First-principles data

| crystal | symmetry | case | theory | remark | result |
|---|---|---|---|---|---|
| cinnabar (HgS) | - | +0.75% [0001]/[1-100] shear strain | DFT (LDA) | - | lowest q = 0 optical phonon frequency ν_opt (minus sign if imaginary) 41.37 cm-1 |
| tetragonal CaMgAsH | P4/nmm | - | hybrid DFT (HSE06) | - | lowest q = 0 optical phonon frequency ν_opt (minus sign if imaginary) 82.74 cm-1 |
| hexagonal ScAgGa | P-6m2 | - | DFT-PBEsol | - | lowest q = 0 optical phonon frequency ν_opt (minus sign if imaginary) 93.25 cm-1 |
| tetragonal NaLiTe | P4/nmm | - | optB88-vdW | - | orientationally averaged effective hole mass (harmonic average) 0.488 m_0 |
| hexagonal LaCu3Al2 | P6/mmm | - | r2SCAN+SOC | - | calculated energy gap 0.00 eV |
| orthorhombic TaNbCr4C4N2 | Imm2 | - | rMS-RPBEl | - | calculated energy gap 0.00 eV |
| tetragonal YPt5Al2 | I4/mmm | - | hybrid DFT (HSE06) | without LO-TO splitting | maximum zone-center phonon frequency (no LO-TO splitting) 354 cm-1 |
| rhombohedral B4N2PAs | R3m | - | PET-MAD-S 1.6 (machine-learned potential) | - | incompressibility 211 GPa |
| monoclinic Ca2ZrSnN4 | P2/m | pressure: 2 GPa | HSE12s | - | lowest q = 0 optical phonon frequency ν_opt (minus sign if imaginary) 115.0 cm-1 |
| tetragonal MgAg2SiTe4 | I-4 | - | HISS | - | calculated energy gap 2.24 eV |
| cubic TaFeCoSi | F-43m | - | PET-OMat-S (machine-learned potential) | - | E_f -0.41 eV atom⁻¹ |
| tetragonal Ti2CuNi3Al2 | P-4m2 | - | DFT-PBEsol | - | cell volume per atom 12.6 Å³ per atom |